the 180° domain wall on (100) in polar orthorhombic (Pca21) HfO2, with the tetragonal pattern kept and the polar layers in register, at -1% biaxial strain across the polar axis by r2SCAN (remark: not checked against measurements) => wall energy 274 mJ/m², barrier for the whole wall to move one step (with oxygen staying in its cation tetrahedron) 102.8 mJ/m², change in polarization across the wall (with oxygen staying in its cation tetrahedron) 110.9 μC/cm²
(11-20) 180° domain wall in wurtzite CdS, armchair polarity-inversion boundary at -3% biaxial strain across the c axis by PBEsol (remark: not checked against measurements) => wall energy 149.5 mJ/m², barrier for the whole wall to move one step 137.1 mJ/m², change in polarization across the wall 119.2 μC/cm²
(10-10) 180° domain wall in R3c LiNbO3, 180° X wall, ε_xx = ε_yy = -3%, z ∥ polar axis by r2SCAN+rVV10 (remark: not checked against measurements; the cell's two walls differ) => wall energy 216.1 mJ/m², barrier for the whole wall to move one step 40.6 mJ/m², field that removes the barrier for the whole wall to move at 0 K 6.9 MV/cm
(110) 180° domain wall in orthorhombic Pca21 Hf0.5Zr0.5O2, with the tetragonal pattern reversed and the polar layers in register, cations ordered in planes that alternate along b by LDA on r2SCAN+rVV10 geometries (remark: not checked against measurements) => wall energy 158.1 mJ/m², barrier for the whole wall to move one step (with oxygen crossing the cation plane) 55.0 mJ/m²